Simulation summary

[r2SCAN+rVV10//rev-vdW-DF2] N2H4* dissociation to NH2NH* + H* on NH/Ru(0001) with 5.9 NH species/nm², A = 1.02 nm² (remark: not checked against measurements): ΔE_rxn (species adsorbed separately) = -0.63 eV
[r2SCAN+rVV10//rev-vdW-DF2] loss of one H atom from adsorbed HCOOH to the Mo(110) surface, leaving COOH* and H* (remark: not checked against measurements): ΔE_rxn (species adsorbed separately) = -0.53 eV